Pt5AgZn6(010) surface [Cmmm], 12.0 Å film; DFT (PBEsol); average DOS within approximately ±0.2 eV of the Fermi level 0.357 states/eV per atom
Zr2Co [I4/mcm], Sc(Zr) defect, 1 in 16; DFT (PBEsol); average DOS within approximately ±0.4 eV of the Fermi level 1.162 states/eV per atom
TiSbSe4 [C2/m], sheet, 2 layers; r2SCAN+D3(BJ); average DOS within approximately ±0.2 eV of the Fermi level 0.348 states/eV per atom
Nb4SnC2P [P-6m2]; DFT (PBEsol) (remark: without LO-TO splitting); highest optical phonon frequency at Γ 637 cm⁻¹
GaAl4As5(100) surface [I-4m2], 6.0 Å film; DFT (PBEsol); specific surface energy 0.8 J m⁻²
Fe2Pt2PdNi2 [C2/m]; DFT (PBEsol); average DOS within approximately ±0.2 eV of the Fermi level 0.903 states/eV per atom; spin polarization P close to the Fermi level -50.63 %; largest on-site spin moment 2.850 μ_B
Pt2AgZn2, (100) surface slab, about 7 Å thick (on the ordered crystal's own axes), with Pd for the outermost Pt; DFT (LDA); work function 4.8 eV
PdAgSn4(101) surface [P4/mmm], 3.8 Å film; PET-MAD-S 1.6 (machine-learned potential); specific surface energy 0.5 J m⁻²